Calculated properties

## CoGa2TeO8 (Cmmm)
r2SCAN+U results
number of 5s electrons per tellurium atom in filled states: 0.7
centroid of the occupied Te 5s PDOS (E_VBM = 0): -10.18 eV
number of 5p electrons per tellurium atom in filled states: 1.2
centroid of the occupied Te 5p PDOS (E_VBM = 0): -6.10 eV
number of 2p electrons per oxygen atom in filled states: 4.9
centroid of the occupied O 2p PDOS (E_VBM = 0): -3.07 eV

## Ba3In2 (I4/mmm)
r²SCAN results
Drude plasma energy ħΩ_p: 1.92 eV
square root of the mean-square Fermi velocity: 4.00 ×10⁵ m/s
ρλ: 58.3 ×10⁻¹⁶ Ω m²
plasma frequency along the direction where it is lowest: 1.35 eV
ωp,max: 2.15 eV
product of resistivity and electron mean free path along the most favourable axis: 46.7 ×10⁻¹⁶ Ω m²

## Mg2MnRuAs2 (Ibam)
HSE results
calculated bandgap: 0.00 eV

## Ti4Ir2Pd3 (C2/m)
r²SCAN results
saturation magnetization: 0.12 T
degree of spin polarisation at the Fermi energy: 27 %

## PdIn6Bi2 (P-62m)
r2SCAN+rVV10 results
Drude plasma energy ħΩ_p: 5.15 eV
square root of the mean-square Fermi velocity: 8.24 ×10⁵ m/s
ρλ: 16.1 ×10⁻¹⁶ Ω m²
plasma frequency along the direction where it is lowest: 4.75 eV
ωp,max: 5.33 eV
product of resistivity and electron mean free path along the most favourable axis: 15.1 ×10⁻¹⁶ Ω m²

## BaNpO2(PO4)·H2O (P21/c), Mössbauer signal from 237Np nuclei
r²SCAN results
Np Mössbauer isomer shift with respect to NpAl2: -24 mm/s

## V6O5F19 (P1)
r2SCAN+U+rVV10 results
density of states effective mass of holes: 12 m_0
valence-band effective DOS at 300 K: 1e+21 cm⁻³
energy separation to the next valence band of the same spin: 1.43 eV

## CaAuSn2 (Cmcm)
r²SCAN results
remark: elastically unstable
stiffness coefficient c44: -4.6 GPa
stiffness coefficient c55: 42.4 GPa
stiffness coefficient c66: 16.1 GPa

## ZnGa7Al4 (P-1)
r²SCAN results
stiffness coefficient c44: 9.8 GPa
stiffness coefficient c55: 9.0 GPa
stiffness coefficient c66: 13.0 GPa
stiffness coefficient c14: 0.4 GPa
stiffness coefficient c15: 1.3 GPa
stiffness coefficient c16: -0.6 GPa

## Ba2NiRuO6 (R-3m)
r2SCAN+U results
logarithmic volume derivative of the magnetic moment: 0.00
bulk modulus (K): 119 GPa

## Ba3YMo2O9 (Cm)
r2SCAN+U results
EFG Vzz (Y): -1.72 ×10²¹ V/m²
Y quadrupolar asymmetry parameter ηQ: 0.21

## C7H10CuF6NS2 (C2/c)
r2SCAN+rVV10 results
energy above the convex hull: 305 meV atom⁻¹
atomization energy per atom: 4.21 eV/atom
density: 2.02 g/cm³